First-principles data

Formula, Method, Remark, Result
non-crystalline Si0.7Sr0.3O0.42N0.85, r²SCAN+rVV10, a learned potential made the glass; this method failed its lab check; its conductivities tend to be low, Allen-Feldman thermal conductivity (100 K) 0.347 W/(m K); Allen-Feldman thermal conductivity (150 K) 0.495 W/(m K); Allen-Feldman thermal conductivity (200 K) 0.604 W/(m K); Allen-Feldman thermal conductivity (250 K) 0.684 W/(m K); Allen-Feldman thermal conductivity (400 K) 0.828 W/(m K); Allen-Feldman thermal conductivity (500 K) 0.878 W/(m K)
amorphous Ge16Sb10As6S68, r²SCAN+rVV10, a learned potential made the glass; this method failed its lab check; its conductivities tend to be low, Allen-Feldman thermal conductivity (100 K) 0.140 W/(m K); Allen-Feldman thermal conductivity (150 K) 0.155 W/(m K); Allen-Feldman thermal conductivity (200 K) 0.163 W/(m K); Allen-Feldman thermal conductivity (250 K) 0.168 W/(m K); Allen-Feldman thermal conductivity (400 K) 0.174 W/(m K); Allen-Feldman thermal conductivity (500 K) 0.175 W/(m K)
non-crystalline ZnO-GeO2-WO3 (molar ratio 52:28:20), r²SCAN+rVV10, a learned potential made the glass; this method failed its lab check; its conductivities tend to be low, Allen-Feldman thermal conductivity (100 K) 0.381 W/(m K); Allen-Feldman thermal conductivity (150 K) 0.482 W/(m K); Allen-Feldman thermal conductivity (200 K) 0.545 W/(m K); Allen-Feldman thermal conductivity (250 K) 0.589 W/(m K); Allen-Feldman thermal conductivity (400 K) 0.661 W/(m K); Allen-Feldman thermal conductivity (500 K) 0.685 W/(m K)
amorphous Al78Hf22 oxide, r²SCAN+rVV10, a learned potential made the glass; this method failed its lab check; its conductivities tend to be low, Allen-Feldman thermal conductivity (100 K) 0.414 W/(m K); Allen-Feldman thermal conductivity (150 K) 0.655 W/(m K); Allen-Feldman thermal conductivity (200 K) 0.846 W/(m K); Allen-Feldman thermal conductivity (250 K) 0.991 W/(m K); Allen-Feldman thermal conductivity (400 K) 1.24 W/(m K); Allen-Feldman thermal conductivity (500 K) 1.32 W/(m K)
non-crystalline Ge25S75, r²SCAN+rVV10, a learned potential made the glass; this method failed its lab check; its conductivities tend to be low, Allen-Feldman thermal conductivity (600 K) 0.185 W/(m K)
non-crystalline Se51Ge34As15, r²SCAN+rVV10, a learned potential made the glass; this method failed its lab check; its conductivities tend to be low, Allen-Feldman thermal conductivity (600 K) 0.170 W/(m K)
non-crystalline C0.81H0.19 (2.819 g/cm3), r²SCAN+rVV10, a learned potential made the glass; the glass is under strong stress; this method failed its lab check; its conductivities tend to be low, Allen-Feldman thermal conductivity (600 K) 3.06 W/(m K)
non-crystalline Al0.6Hf0.28Si0.12O0.78N0.61, r²SCAN+rVV10, a learned potential made the glass; this method failed its lab check; its conductivities tend to be low, Allen-Feldman thermal conductivity (600 K) 1.17 W/(m K)
non-crystalline Te29As24Sb24Se23, r²SCAN+rVV10, a learned potential made the glass; this method failed its lab check; its conductivities tend to be low, Allen-Feldman thermal conductivity (100 K) 0.137 W/(m K); Allen-Feldman thermal conductivity (150 K) 0.143 W/(m K); Allen-Feldman thermal conductivity (200 K) 0.146 W/(m K); Allen-Feldman thermal conductivity (250 K) 0.147 W/(m K); Allen-Feldman thermal conductivity (400 K) 0.148 W/(m K); Allen-Feldman thermal conductivity (500 K) 0.149 W/(m K)
non-crystalline Sb40Se36Ge24, r²SCAN+rVV10, a learned potential made the glass; this method failed its lab check; its conductivities tend to be low, Allen-Feldman thermal conductivity (100 K) 0.144 W/(m K); Allen-Feldman thermal conductivity (150 K) 0.151 W/(m K); Allen-Feldman thermal conductivity (200 K) 0.154 W/(m K); Allen-Feldman thermal conductivity (250 K) 0.155 W/(m K); Allen-Feldman thermal conductivity (400 K) 0.157 W/(m K); Allen-Feldman thermal conductivity (500 K) 0.157 W/(m K)
non-crystalline Hf0.7Sc0.18Al0.12O0.74N0.74, r²SCAN+rVV10, a learned potential made the glass; this method failed its lab check; its conductivities tend to be low, Allen-Feldman thermal conductivity (100 K) 0.385 W/(m K); Allen-Feldman thermal conductivity (150 K) 0.534 W/(m K); Allen-Feldman thermal conductivity (200 K) 0.651 W/(m K); Allen-Feldman thermal conductivity (250 K) 0.739 W/(m K); Allen-Feldman thermal conductivity (400 K) 0.885 W/(m K); Allen-Feldman thermal conductivity (500 K) 0.931 W/(m K)
non-crystalline S50Ga20Ge16Se14, r²SCAN+rVV10, a learned potential made the glass; this method failed its lab check; its conductivities tend to be low, Allen-Feldman thermal conductivity (100 K) 0.181 W/(m K); Allen-Feldman thermal conductivity (150 K) 0.201 W/(m K); Allen-Feldman thermal conductivity (200 K) 0.212 W/(m K); Allen-Feldman thermal conductivity (250 K) 0.218 W/(m K); Allen-Feldman thermal conductivity (400 K) 0.225 W/(m K); Allen-Feldman thermal conductivity (500 K) 0.227 W/(m K)
non-crystalline La0.59Si0.36Al0.05O1.2N0.32, r²SCAN+rVV10, a learned potential made the glass; this method failed its lab check; its conductivities tend to be low, Allen-Feldman thermal conductivity (100 K) 0.365 W/(m K); Allen-Feldman thermal conductivity (150 K) 0.482 W/(m K); Allen-Feldman thermal conductivity (200 K) 0.562 W/(m K); Allen-Feldman thermal conductivity (250 K) 0.618 W/(m K); Allen-Feldman thermal conductivity (400 K) 0.706 W/(m K); Allen-Feldman thermal conductivity (500 K) 0.734 W/(m K)
non-crystalline Ge29Se27As22S22, r²SCAN+rVV10, a learned potential made the glass; this method failed its lab check; its conductivities tend to be low, Allen-Feldman thermal conductivity (100 K) 0.149 W/(m K); Allen-Feldman thermal conductivity (150 K) 0.161 W/(m K); Allen-Feldman thermal conductivity (200 K) 0.166 W/(m K); Allen-Feldman thermal conductivity (250 K) 0.169 W/(m K); Allen-Feldman thermal conductivity (400 K) 0.172 W/(m K); Allen-Feldman thermal conductivity (500 K) 0.173 W/(m K)
non-crystalline Al2O3-GeO2-B2O3 (molar ratio 68.1:23:8.8), r²SCAN+rVV10, a learned potential made the glass; this method failed its lab check; its conductivities tend to be low, Allen-Feldman thermal conductivity (100 K) 0.504 W/(m K); Allen-Feldman thermal conductivity (150 K) 0.788 W/(m K); Allen-Feldman thermal conductivity (200 K) 1.01 W/(m K); Allen-Feldman thermal conductivity (250 K) 1.17 W/(m K); Allen-Feldman thermal conductivity (400 K) 1.44 W/(m K); Allen-Feldman thermal conductivity (500 K) 1.53 W/(m K)
amorphous Al70Nb24La6 oxide, r²SCAN+rVV10, a learned potential made the glass; this method failed its lab check; its conductivities tend to be low, Allen-Feldman thermal conductivity (600 K) 1.28 W/(m K)
amorphous Ti62Nb23Sc10Zr5 oxide, r²SCAN+rVV10, a learned potential made the glass; this method failed its lab check; its conductivities tend to be low, Allen-Feldman thermal conductivity (100 K) 0.508 W/(m K); Allen-Feldman thermal conductivity (150 K) 0.739 W/(m K); Allen-Feldman thermal conductivity (200 K) 0.906 W/(m K); Allen-Feldman thermal conductivity (250 K) 1.02 W/(m K); Allen-Feldman thermal conductivity (400 K) 1.22 W/(m K); Allen-Feldman thermal conductivity (500 K) 1.28 W/(m K)
non-crystalline HfO2-La2O3-Sc2O3 (molar ratio 58.2:26.2:15.6), r²SCAN+rVV10, a learned potential made the glass; this method failed its lab check; its conductivities tend to be low, Allen-Feldman thermal conductivity (100 K) 0.398 W/(m K); Allen-Feldman thermal conductivity (150 K) 0.544 W/(m K); Allen-Feldman thermal conductivity (200 K) 0.648 W/(m K); Allen-Feldman thermal conductivity (250 K) 0.721 W/(m K); Allen-Feldman thermal conductivity (400 K) 0.831 W/(m K); Allen-Feldman thermal conductivity (500 K) 0.864 W/(m K)
amorphous Si52Al30Y18 oxide, r²SCAN+rVV10, a learned potential made the glass; this method failed its lab check; its conductivities tend to be low, Allen-Feldman thermal conductivity (100 K) 0.431 W/(m K); Allen-Feldman thermal conductivity (150 K) 0.613 W/(m K); Allen-Feldman thermal conductivity (200 K) 0.743 W/(m K); Allen-Feldman thermal conductivity (250 K) 0.836 W/(m K); Allen-Feldman thermal conductivity (400 K) 0.998 W/(m K); Allen-Feldman thermal conductivity (500 K) 1.05 W/(m K)
amorphous La83Hf17 oxide, r²SCAN+rVV10, a learned potential made the glass; this method failed its lab check; its conductivities tend to be low, Allen-Feldman thermal conductivity (600 K) 0.839 W/(m K)
amorphous Ge21As18Te47Se14, r²SCAN+rVV10, a learned potential made the glass; this method failed its lab check; its conductivities tend to be low, Allen-Feldman thermal conductivity (600 K) 0.131 W/(m K)
non-crystalline Se63Sb23Ge14, r²SCAN+rVV10, a learned potential made the glass; this method failed its lab check; its conductivities tend to be low, Allen-Feldman thermal conductivity (100 K) 0.132 W/(m K); Allen-Feldman thermal conductivity (150 K) 0.140 W/(m K); Allen-Feldman thermal conductivity (200 K) 0.144 W/(m K); Allen-Feldman thermal conductivity (250 K) 0.145 W/(m K); Allen-Feldman thermal conductivity (400 K) 0.147 W/(m K); Allen-Feldman thermal conductivity (500 K) 0.148 W/(m K)
non-crystalline As40Te34Se26, r²SCAN+rVV10, a learned potential made the glass; this method failed its lab check; its conductivities tend to be low, Allen-Feldman thermal conductivity (600 K) 0.133 W/(m K)
non-crystalline Ge47Te36Se17, r²SCAN+rVV10, a learned potential made the glass; this method failed its lab check; its conductivities tend to be low, Allen-Feldman thermal conductivity (100 K) 0.151 W/(m K); Allen-Feldman thermal conductivity (150 K) 0.159 W/(m K); Allen-Feldman thermal conductivity (200 K) 0.162 W/(m K); Allen-Feldman thermal conductivity (250 K) 0.164 W/(m K); Allen-Feldman thermal conductivity (400 K) 0.166 W/(m K); Allen-Feldman thermal conductivity (500 K) 0.166 W/(m K)